DFT results

| compound | symmetry | system | lab value | theory | remark | formation enthalpy [eV per atom] |
|---|---|---|---|---|---|---|
| PdAu2Sn2Sb2 | C2/m | - | - | PET-OMat-S (machine-learned potential) | - | -0.24 |
| Au5Ag6In3 | P3m1 | - | - | DFT (r2SCAN) | - | 0.01 |
| ZnBr2 | I-42d | - | ZnBr2 (I41/acd): formation enthalpy -77 kcal/mol, or -1.11 eV/atom (298 K) | DFT (r2SCAN) | - | -1.16 |
| Ca2Sn2SeS3 | I4/mmm | - | - | DFT (r2SCAN) | - | -1.41 |
| In5GaSe3S3 | Cm | freestanding sheet, 1 monolayer | - | optPBE-vdW | doubtful: it includes the strain energy of another functional's geometry | -0.50 |
| MgAcReO6 | P312 | - | - | DFT (r2SCAN) | - | -2.63 |
| In5As2P2Sb | P1 | - | - | DFT (r2SCAN) | - | -0.34 |
| Pt7Ag6 | R-3m | - | - | r²SCAN+SOC | doubtful: it includes the strain energy of another functional's geometry | 0.00 |